Computed values

According to ωB97M-V//PBE0-D3(BJ), the gas-phase reaction GeH3(OSiMe3) → GeH2 + SiMe3(OH) (remark: not checked against measurements) has a single-step enthalpy barrier at 298 K of 242.8 kJ/mol, a Gibbs activation energy of the one-step reaction at 298 K and 1 bar of 245 kJ/mol, a Gibbs activation energy of the one-step reaction at 500 K and 1 bar of 245 kJ/mol and a Gibbs activation energy of the one-step reaction at 700 K and 1 bar of 246 kJ/mol.
At the PBE0-D3(BJ) level, the gas-phase reaction TeH(NEt2) → TeH(NHEt) + C2H4 (remark: not checked against measurements) shows a single-step enthalpy barrier at 298 K of 249.0 kJ/mol and a ΔS‡ (298 K, 1 bar), one step of 5 J/(mol K).
At the PBE0-D3(BJ)//ωB97X-D3(BJ) level, the abstraction ZrF4(g) + H(g) → ZrF3(g) + HF(g) (remark: the same calculation in ωB97M-V missed its lab check on activation energies; the saddle lies below the separated products) shows a 298 K activation enthalpy for the doublet channel measured from the separated-reactant asymptote of 81.9 kJ/mol.
At the PBE0-D3(BJ) level, the gas-phase reaction InMe3 + HF → InMe2F + CH4 (remark: not checked against measurements; the barrier from the reactants' complex may be much higher) shows a ΔH^‡ at 298 K for one step, referenced to isolated reactants of -4.1 kJ/mol and a ΔS_act at 298 K, 1 bar (one step, reactants at infinite separation) of -129 J/(mol K).